First-principles data

A Ga atom (bonded to 5 O; to 4 O without the defect; 2.44 Å from the defect) at an O vacancy holding two H (charge +2; as one H on metal and a hydroxyl; the missing O was bonded to 2 In and 2 Zn; nearest metals Zn at 1.7 Å, Zn at 1.9 Å, In at 2.9 Å, In at 3.4 Å and Ga at 3.5 Å) in melt-quenched amorphous InGaZnO4 (quench rate 270 K/ps) was studied in DFT (r2SCAN) (remark: not checked against measurements; a learned potential made the glass; includes a lasting rearrangement of the glass; without the cell's charged background, about 0.2 eV higher per unit of positive charge; with the core hole its sign may differ), where its initial-state contribution to the Ga 1s binding energy shift from the average over Ga atoms in the defect-free film equals -0.05 eV and its ΔEB(Ga 1s, initial state) with respect to the same site in the defect-free cell equals 0.09 eV.
Within DFT (r2SCAN), a Ga atom (bonded to 4 O; 3.79 Å from the defect) at interstitial H (charge -1; as a hydroxyl; nearest metals Ga at 2.3 Å, Ga at 2.5 Å, Ga at 2.6 Å, Ga at 2.9 Å and Ga at 3.2 Å) in Ga2O3 in the amorphous phase (remark: not checked against measurements; a learned potential made the glass; metals trap two of the electrons, and in HSE06 such forms are almost never as stable as charge +1; includes a lasting rearrangement of the glass; without the cell's charged background, about 0.2 eV higher per unit of positive charge; with the core hole its sign may differ) is found to have an initial-state contribution to the Ga 1s binding energy shift from the average over Ga atoms in the defect-free film of 0.15 eV and a ΔEB(Ga 1s, initial state) with respect to the same site in the defect-free cell of -0.11 eV.
Within DFT (r2SCAN), a Ga atom (bonded to 4 O; 1.99 Å from the defect) at an O vacancy holding one H (charge +1; as H on metal; the missing O was bonded to 3 Ga; nearest metals Ga at 1.7 Å, Ga at 1.9 Å, Ga at 2.0 Å, Zn at 3.5 Å and Zn at 3.5 Å) in amorphous indium gallium zinc oxide with an atomic ratio of In:Ga:Zn = 1:3:2 (remark: not checked against measurements; a learned potential made the glass; without the cell's charged background, about 0.2 eV higher per unit of positive charge; with the core hole its sign may differ) is found to have an initial-state contribution to the Ga 1s binding energy shift from the average over Ga atoms in the defect-free film of 0.40 eV and a ΔEB(Ga 1s, initial state) with respect to the same site in the defect-free cell of 0.26 eV.
Within DFT (r2SCAN), a Ga atom (bonded to 5 O; 3.87 Å from the defect) at an O vacancy (charge 0; the missing O was bonded to 2 In and 1 Ga; nearest metals Ga at 1.6 Å, In at 1.9 Å, In at 2.4 Å, Ga at 3.0 Å and Ga at 3.4 Å) in amorphous In-Ga mixed oxide with a molar In-to-Ga ratio of 1:2 (remark: not checked against measurements; a learned potential made the glass; with the core hole its sign may differ) is found to have an initial-state contribution to the Ga 1s binding energy shift from the average over Ga atoms in the defect-free film of 0.13 eV and a ΔEB(Ga 1s, initial state) with respect to the same site in the defect-free cell of -0.04 eV.
A Ga atom (bonded to 5 O; 2.36 Å from the defect) at interstitial H (charge +1; as a hydroxyl; nearest metals Ga at 2.4 Å, Ga at 2.5 Å, In at 2.5 Å, Ga at 2.8 Å and Ga at 2.9 Å) in amorphous In-Ga oxide (In:Ga = 1:5) was studied in DFT (r2SCAN) (remark: not checked against measurements; a learned potential made the glass; without the cell's charged background, about 0.2 eV higher per unit of positive charge; with the core hole its sign may differ), where its initial-state contribution to the Ga 1s binding energy shift from the average over Ga atoms in the defect-free film equals 0.52 eV and its ΔEB(Ga 1s, initial state) with respect to the same site in the defect-free cell equals 0.42 eV.
Within DFT (r2SCAN), a Ga atom (bonded to 4 O; 3.98 Å from the defect) at an O vacancy (charge +2; the missing O was bonded to 1 In and 2 Ga; nearest metals In at 2.0 Å, Ga at 2.6 Å, Ga at 2.7 Å, Zn at 3.1 Å and Zn at 3.3 Å) in amorphous indium gallium zinc oxide with an atomic ratio of In:Ga:Zn = 2:1:1 (remark: not checked against measurements; a learned potential made the glass; without the cell's charged background, about 0.2 eV higher per unit of positive charge; with the core hole its sign may differ) is found to have an initial-state contribution to the Ga 1s binding energy shift from the average over Ga atoms in the defect-free film of -0.06 eV and a ΔEB(Ga 1s, initial state) with respect to the same site in the defect-free cell of 0.29 eV.